compound  space group  theory  result
MnCr2VTe6  I41/amd  r2SCAN  magnetisation μ0M in r2SCAN 0.50 T
Ba8Mn3O24Os4W  R-3m, no. 166  r2SCAN  magnetisation μ0M in r2SCAN 0.00 T
intermetallic FeCo  R-3m, no. 166  r2SCAN  magnetisation μ0M in r2SCAN 2.39 T; self-consistent anisotropy field in r2SCAN -1.9 T; self-consistent bound on the energy product in r2SCAN 0 kJ/m³; self-consistent magnetic hardness κ in r2SCAN 0.00
eta-manganese(II) nitride  -  r2SCAN  magnetisation μ0M in r2SCAN 0.00 T
Fe3Co5  P4/mmm  r2SCAN  magnetisation μ0M in r2SCAN 2.33 T
intermetallic Li3Co5Pt8  P4/mmm, no. 123  r2SCAN  magnetisation μ0M in r2SCAN 0.72 T
Mn2Tl3As2 (manganese thallium arsenide)  I4/mmm, no. 139  r2SCAN  magnetisation μ0M in r2SCAN 0.00 T
Mn2TlAs2 (manganese thallium arsenide)  I4/mmm, no. 139  r2SCAN  magnetisation μ0M in r2SCAN 0.00 T
intermetallic TaMnAl  Imma, no. 74  r2SCAN  magnetisation μ0M in r2SCAN 0.00 T
GaMnPo2  P2_1/m, no. 11  r2SCAN  magnetisation μ0M in r2SCAN 0.00 T
CrIPo  P2_1/m, no. 11  r2SCAN  magnetisation μ0M in r2SCAN 0.00 T
B2Fe4SiW  I4/mcm, no. 140  r2SCAN  magnetisation μ0M in r2SCAN 0.00 T
WFe  P63/mmc  r2SCAN  magnetisation μ0M in r2SCAN 0.00 T
intermetallic Mn7Ir4Ga  I-4m2, no. 119  r2SCAN  magnetisation μ0M in r2SCAN 0.28 T; self-consistent anisotropy field in r2SCAN 49.9 T; self-consistent bound on the energy product in r2SCAN 16 kJ/m³; self-consistent magnetic hardness κ in r2SCAN 9.43
TaFe4Si (tantalum iron silicide)  Cmc2_1, no. 36  r2SCAN  magnetisation μ0M in r2SCAN 1.35 T